{"formula": "Al₂SiO₅ (amorphous)", "case": "reaction Si-O + NH3 → Si-NH2 + H-O of one molecule with one Si-O bond, one typical site, d(Si–O) = 1.61 Å, ∠Si–O–Al = 150°, attacked Si coordination 4 O, leaving O coordination 1 Si + 1 Al", "xc": "PBE0-D3(BJ) on r2SCAN+rVV10 geometries", "remark": "barely checked against measurements; a learned potential made the glass; other bonds change too; probably about 0.2 eV too low, to judge by coupled cluster on molecules; the search is unsure in glasses with a metal; the highest of 2 saddles; includes the molecule's move from another atom, where it may react more easily; the attacked bond doesn't fully break; a higher saddle may lie on the way", "activation barrier (from the molecule's lowest state beside the bond) [eV]": 1.04}
{"formula": "otherwise H-saturated 4H-SiC(0001̄)", "case": "reaction C2H4(g) → C2H4* (addition to dangling bonds; one C atom bonds to the bare site) at a bare C atom, neighbouring C site occupied by H, cell area 0.98 nm²", "xc": "HSE06-D3(BJ)//r2SCAN+rVV10", "remark": "r2SCAN+rVV10 missed its lab check on barriers", "activation barrier (from the adsorbed state) [eV]": 0.12, "transition-state energy (relative to the separated reactants) [eV]": -0.14, "reverse barrier [eV]": 0.88, "overall barrier (largest rise from any state to a later one) [eV]": 0.12}
{"formula": "hydroxylated α-Al2O3(0001), with 15.3 bridging OH per nm²", "case": "reaction O-H* + ZrCp(NMe2)3 → O-Zr(C5H5)(NMe2)2* + HNMe2 (first ligand exchange), 1.37 nm² cell", "xc": "ωB97M-V//r2SCAN+rVV10", "remark": "r2SCAN+rVV10 missed its lab check on barriers", "activation barrier (from the adsorbed state) [eV]": 1.20, "transition-state energy (relative to the separated reactants) [eV]": 0.06, "reverse barrier (from the adsorbed products) [eV]": 0.52}
{"formula": "clean InP(110)", "case": "reaction N (adatom) + P (top layer) → N (top layer) + P (adatom) (an adatom's exchange into the top layer), 1.47 nm² cell", "xc": "rev-vdW-DF2//r2SCAN+rVV10", "remark": "not checked against measurements; its electronic state is in doubt", "activation barrier (from an intermediate) [eV]": 1.75, "reverse barrier (from an intermediate) [eV]": 1.46}
{"formula": "AlN (amorphous)", "case": "reaction Al-N + NH3 → Al-NH2 + H-N of one molecule with one Al-N bond, at one 1.86 Å bond picked for a low product, with the attacked Al bonded to 4 N, and the leaving N to 4 Al at angles of 94°, 101° and 139° to the bond", "xc": "rev-vdW-DF2 on r2SCAN+rVV10 geometries", "remark": "barely checked against measurements; a learned potential made the glass; other bonds change too; probably about 0.2 eV too low, to judge by coupled cluster on molecules; the search is unsure in glasses with a metal; next to no barrier is left with zero-point energy; the attacked bond doesn't fully break", "activation barrier (from the molecule's lowest state beside the bond) [eV]": 0.11}
{"formula": "otherwise Cl-covered Si(001) with a (2×1) reconstruction", "case": "reaction SiH2I2(g) → SiH2I* + I* (dissociative adsorption) at the two atoms of one dimer (bare Si and bare Si), lateral cell area of 2.36 nm²", "xc": "HSE06-D3(BJ)//r2SCAN+rVV10", "remark": "r2SCAN+rVV10 missed its lab check on barriers", "activation barrier (from the adsorbed state) [eV]": 0.04, "transition-state energy (relative to the separated reactants) [eV]": -1.20, "reverse barrier [eV]": 1.61}
{"formula": "methyl-terminated amorphous SiO₂ with residual OH (2.8 Si-CH₃ and 1.4 OH per nm²), a model of SiOCH", "case": "reaction OH* + PhSH → SPh* + H2O (PhSH = benzenethiol), slab cell with a surface area of 1.45 nm²", "xc": "ωB97M-V//r2SCAN+rVV10", "remark": "r2SCAN+rVV10 missed its lab check on barriers; one patch of a glass that a learned potential made; the slab may have a lower form", "activation barrier (from the adsorbed state) [eV]": 1.97, "transition-state energy (relative to the separated reactants) [eV]": 1.09}
{"formula": "NH₂/NH-terminated β-Si₃N₄(0001) (6.0 NH₂ nm⁻², 6.0 NH nm⁻²)", "case": "reaction N-SiH2(NEt2)* + H → N-SiH2* + HNEt2 (ligand's removal by a hydrogen atom; following N-H* + SiH2(NEt2)2 → N-SiH2(NEt2)* + HNEt2; the grafted Si is bonded to one NH of the surface), lateral cell area of 1.50 nm²", "xc": "rev-vdW-DF2//r2SCAN+rVV10", "remark": "not checked against measurements; the saddle covers only part of the step", "activation barrier (from the adsorbed state) [eV]": 0.23, "transition-state energy (relative to the separated reactants) [eV]": 0.18, "reverse barrier (from the adsorbed products) [eV]": 0.23}
{"formula": "W native oxide, modeled as a-WO₃ with 4.1 OH/nm²", "case": "reaction RuCp2 → C10H9Ru* + H* (by C-H scission; RuCp2 = bis(cyclopentadienyl)ruthenium), slab cell with a surface area of 1.46 nm²", "xc": "optB88-vdW//r2SCAN+rVV10", "remark": "r2SCAN+rVV10 missed its lab check on barriers; one patch of a glass that a learned potential made", "activation barrier (from the adsorbed state) [eV]": 1.64, "transition-state energy (relative to the separated reactants) [eV]": 0.51}
{"formula": "hydrogen-passivated silicon (110) surface outside the reaction site", "case": "reaction SiH2Cl2(g) → SiH2Cl* + Cl* (dissociative adsorption; SiH2Cl goes to the Ge atom and Cl to the Si atom) at two bonded surface atoms (bare Si and bare Ge), lateral cell area of 1.25 nm²", "xc": "r2SCAN+rVV10", "remark": "this method missed its lab check on barriers", "activation barrier (from the adsorbed state) [eV]": 0.15, "transition-state energy (relative to the separated reactants) [eV]": -0.22, "reverse barrier [eV]": 1.83, "overall barrier (largest rise from any state to a later one) [eV]": 0.15}
{"formula": "H-terminated Si(001)-(2×1) apart from the reaction site, with one Ga atom in the nearest equivalent top-layer site not bonded to the reaction site", "case": "reaction Cl* + H* → HCl(g) (recombinative desorption) at the two atoms of one dimer (Si-Cl and Si-H), H-free Ga, 2.36 nm² cell", "xc": "r2SCAN+rVV10", "remark": "this method missed its lab check on barriers; the saddle may be that of another motion", "activation barrier [eV]": 2.81, "reverse barrier (from the adsorbed products) [eV]": 0.02, "overall barrier (largest rise from any state to a later one, desorption included) [eV]": 3.03}
{"formula": "H-terminated Si(001)-(2×1) apart from the reaction site, with one P atom in the nearest equivalent top-layer site not bonded to the reaction site", "case": "reaction Cl* + H* → HCl(g) (recombinative desorption) at the two atoms of one dimer (Si-Cl and Si-H), H-free P, 2.36 nm² cell", "xc": "rev-vdW-DF2//r2SCAN+rVV10", "remark": "r2SCAN+rVV10 missed its lab check on barriers; a bare dimer is flat rather than buckled in some state; a lower path may exist; no saddle was found", "activation barrier [eV]": 2.79, "overall barrier (largest rise from any state to a later one, desorption included) [eV]": 2.79}
{"formula": "HfF₄(100) with one added HfF₄ unit", "case": "ligand transfer F* + HCl → Cl* + HF, which hands Cl to the added Hf atom (originally bonded to 6 F), A = 1.52 nm² per surface cell", "xc": "rev-vdW-DF2//r2SCAN+rVV10", "remark": "r2SCAN+rVV10 missed its lab check on barriers", "activation barrier (from the adsorbed state) [eV]": 0.42, "transition-state energy (relative to the separated reactants) [eV]": -0.08, "reverse barrier (from the adsorbed products) [eV]": 0.09, "overall barrier (largest rise from any state to a later one, desorption included) [eV]": 0.77}
{"formula": "uncovered Ru(0001) surface", "case": "reaction NMe2* → NMe* + CH3* (ligand's decomposition on a metal; following HNMe2 → NMe2* + H), lateral cell area of 1.01 nm²", "xc": "r2SCAN+rVV10", "remark": "a lower path may exist", "activation barrier [eV]": 1.50, "reverse barrier [eV]": 2.51}
{"formula": "bare W(110) slab", "case": "reaction SiMe2(NMe2)2 → SiMe2(NMe2)* + NMe2* (SiMe2(NMe2)2 = bis(dimethylamino)dimethylsilane), slab cell with a surface area of 1.13 nm²", "xc": "rev-vdW-DF2//r2SCAN+rVV10", "remark": "r2SCAN+rVV10 missed its lab check on barriers; crowded by its periodic images", "activation barrier (from the adsorbed state) [eV]": 0.21, "transition-state energy (relative to the separated reactants) [eV]": -1.39}
{"formula": "bare rutile TiO2(110)", "case": "reaction Hf(NMe2)4 → Hf(NMe2)3* + NMe2* (dissociative adsorption), 1.15 nm² cell", "xc": "r2SCAN+rVV10", "remark": "this method missed its lab check on barriers; no saddle was found; sensitive to the slab's thickness; the barrier from the intact adsorbed state is unknown", "activation barrier (from the start of the path) [eV]": 0.00}
{"formula": "fluorinated monoclinic HfO2(-111), with 18.3 F per nm²", "case": "ligand transfer F* + AlCl(CH3)2 → CH3* + AlFCl(CH3), which hands CH3 to a top Hf atom (originally bonded to 5 F and 3 O; already with 1 CH3 in place of as many F), 1.31 nm² cell", "xc": "RPBE//r2SCAN+rVV10", "remark": "r2SCAN+rVV10 missed its lab check on barriers; a higher saddle may lie on the way; a lower path may exist; a surface atom is also pulled from its site; the barrier may be largely the molecule's release from another site; the starting surface has a lower form; the surface is metastable, as it has a lower form; this method's largest rise lies between other states", "activation barrier (from the adsorbed state) [eV]": 0.10, "transition-state energy (relative to the separated reactants) [eV]": 0.07, "reverse barrier (from the adsorbed products) [eV]": 1.08}
{"formula": "uncovered Mo(110) surface", "case": "reaction NH3 → NH2* + H* (dissociative adsorption), lateral cell area of 1.12 nm²", "xc": "r2SCAN+rVV10", "remark": "this method missed its lab check on barriers", "activation barrier (from the adsorbed state) [eV]": 0.77, "transition-state energy (relative to the separated reactants) [eV]": -0.44, "reverse barrier [eV]": 1.60}
{"formula": "hydroxylated bixbyite Y₂O₃(111) surface with a bridging OH density of 3.1 nm⁻²", "case": "reaction OH* + EtSH → SEt* + H2O (surface group's replacement), lateral cell area of 1.94 nm²", "xc": "rev-vdW-DF2//r2SCAN+rVV10", "remark": "not checked against measurements; the product isn't quite the equation's; the saddle may be that of another motion", "activation barrier (from the adsorbed state) [eV]": 0.14, "transition-state energy (relative to the separated reactants) [eV]": -0.60, "reverse barrier (from the adsorbed products) [eV]": 0.12, "overall barrier (largest rise from any state to a later one, desorption included) [eV]": 0.56}
{"formula": "uncovered Ir(111) surface", "case": "reaction BCl3 → BCl2* + Cl* (dissociative adsorption), lateral cell area of 1.02 nm²", "xc": "RPBE//r2SCAN+rVV10", "remark": "r2SCAN+rVV10 missed its lab check on barriers", "activation barrier (from the adsorbed state) [eV]": 0.09, "transition-state energy (relative to the separated reactants) [eV]": 0.30, "reverse barrier [eV]": 0.32, "overall barrier (largest rise from any state to a later one) [eV]": 0.30}
{"formula": "TiN(111), with a full layer of O in the places of the next N, and H on one O in three", "case": "reaction O-H* + HfCpCl3 → O-HfCl3* + CpH (HfCpCl3 = trichloro(cyclopentadienyl)hafnium), 0.93 nm² cell", "xc": "optB88-vdW//r2SCAN+rVV10", "remark": "r2SCAN+rVV10 missed its lab check on barriers", "activation barrier (from the adsorbed state) [eV]": 0.96, "transition-state energy (relative to the separated reactants) [eV]": -0.06}
{"formula": "Cu (110) surface, no adsorbates", "case": "etch step NF3(g) → F (on 2 Cu) + NF2 (on 2 Cu) (NF3 breaking its N-F bond), A = 1.08 nm² per surface cell", "xc": "rev-vdW-DF2//r2SCAN+rVV10", "remark": "not checked against measurements", "activation barrier (from the adsorbed state) [eV]": 0.06, "transition-state energy (relative to the separated reactants) [eV]": -0.11, "reverse barrier [eV]": 2.25, "overall barrier (largest rise from any state to a later one) [eV]": 0.06}
{"formula": "GaN(112̄0) clean surface", "case": "reaction Ge (adatom) + Ga (top layer) → Ge (top layer) + Ga (adatom) (an adatom's exchange into the top layer), lateral cell area of 1.14 nm²", "xc": "rev-vdW-DF2//r2SCAN+rVV10", "remark": "not checked against measurements", "activation barrier [eV]": 1.05, "reverse barrier [eV]": 1.58, "overall barrier (largest rise from any state to a later one) [eV]": 1.11}
{"formula": "Si₂N₂O (amorphous)", "case": "reaction Si-N + HBr → Si-Br + H-N of one molecule with one Si-N bond, via the lowest-energy TS located among the bonds studied", "xc": "r2SCAN on r2SCAN+rVV10 geometries", "remark": "barely checked against measurements; a learned potential made the glass; probably about 0.2 eV too low, to judge by coupled cluster on molecules; the molecule may have easier ways to react; the attacked bond doesn't fully break", "activation barrier (from the molecule's lowest state beside the bond) [eV]": 0.21}